DFT results

## N diffusion in bulk hcp Ru
RPBE results
remark: the same calculation in r2SCAN missed its lab check
substitutional nitrogen energy relative to the most stable nitrogen state there: 1.47 eV
energy penalty for interstitial occupancy by N relative to its most stable state there: 0.00 eV

## boundary diffusion of N in fcc Rh along the Σ11 (113)[1$\bar{1}$0] symmetric tilt boundary
DFT (r2SCAN) results
remark: this method missed its lab check
substitutional nitrogen energy relative to the most stable nitrogen state there: 1.04 eV
energy penalty for interstitial occupancy by N relative to its most stable state there: 0.00 eV